Calculated properties

At the harmonic transition-state theory on rev-vdW-DF2 level, MoBr3* → MoBr2* + Br* on the Mo/N-terminated β-Mo2N(001) surface (remark: this method missed its lab check on barriers; no saddle, as the path falls straight to the products; a reactant or product has no intact minimum) shows a base-10 logarithm of the per-site reverse rate constant in s⁻¹ at 300 °C and unit coverages of 6.5.
According to harmonic transition-state theory on RPBE//rev-vdW-DF2, the reaction Ru(EtCp)(dmpd)* + O* → Ru(cyclo[C(CHCH3)CHCHCHCH])(dmpd)* + OH* on Ru(10-11) (dmpd: 2,4-dimethylpentadienyl) (remark: close to its periodic image, so may depend on the cell's size) has a base-10 logarithm of the per-site reverse rate constant in s⁻¹ at 300 °C and unit coverages of -7.9.
According to harmonic transition-state theory on rev-vdW-DF2, the reaction SiHBr3* → SiBr3* + H* on Si-terminated hexagonal MoSi2(10-11) (remark: this method missed its lab check on barriers; the surface itself rearranges; DFT didn't follow the whole path) has a base-10 logarithm of the per-site reverse rate constant in s⁻¹ at 300 °C and unit coverages of 3.6.
At the harmonic transition-state theory on optB88-vdW//rev-vdW-DF2 level, the reaction NbH2Cp2* → NbH2(Cp)* + (Cp)* on Si-terminated NbSi2(10-12) (remark: the same calculation in rev-vdW-DF2 missed its lab check on barriers; the surface itself rearranges; a much lower path may exist; the saddle is mainly another motion than the bond's breaking) shows a base-10 logarithm of the per-site reverse rate constant in s⁻¹ at 300 °C and unit coverages of -11.4.